Calculated properties

At the transition-state theory on HSE06-D3(BJ)//r²SCAN+rVV10 level, the reaction H* + H* → H2(g) (recombinative desorption) at the two atoms of one dimer (Ge-H and Ge-H) on H-covered Si(001)-2×1 (2.36 nm² cell) (remark: r2SCAN+rVV10 missed its lab check on barriers) shows a log10 of the rate constant of crossing the barrier in s⁻¹ (400 °C) of -3.0, a log10 of the rate constant of crossing the barrier in s⁻¹ (600 °C) of 0.8, a log10 of the rate constant of crossing the barrier in s⁻¹ (800 °C) of 3.2 and a log10 of the rate constant of crossing the barrier in s⁻¹ (1000 °C) of 4.9.
At the transition-state theory on ωB97M-V//r²SCAN+rVV10 level, the reaction O-AlCl2* + H2O → O-AlCl(OH)* + HCl (co-reactant's ligand exchange; following O-H* + AlCl3 → O-AlCl2* + HCl; the grafted Al is bonded to one O and one OH of the surface) on SiO$_2$(101) surface (α-cristobalite) bearing 4.9 OH/nm² as single silanols (1.63 nm² cell) (remark: r2SCAN+rVV10 missed its lab check on barriers; a higher saddle may lie on the way; the products lie above the transition state) shows a log10 of the rate constant of crossing the barrier in s⁻¹ (from the adsorbed state, 400 °C) of 4.3.
At the transition-state theory on r²SCAN+rVV10 level, the reaction AsH3(g) → AsH2* + H* (dissociative adsorption) at the two atoms of one dimer (bare Si and bare Si) on Si(001)-(2×1) with all other surface sites capped by H (2.36 nm² cell) (remark: this method missed its lab check on barriers) shows a log10 of the rate constant of crossing the barrier in s⁻¹ (from the adsorbed state, 800 °C) of 10.7 and a log10 of the rate constant of crossing the barrier in s⁻¹ (from the adsorbed state, 1000 °C) of 11.0.